Compound	Case	Theory	Remark	Bader charge on Sn at the site of attack [e]	Bader charge on the leaving O atom [e]
amorphous SnO2	reaction Sn-O + HBr → Sn-Br + H-O of one molecule with one Sn-O bond, at one 2.05 Å bond picked as typical, with the attacked Sn bonded to 6 O, and the leaving O to 3 Sn at angles of 102° and 130° to the bond, before the molecule comes	r2SCAN+rVV10	a learned potential made the glass	2.55	-1.29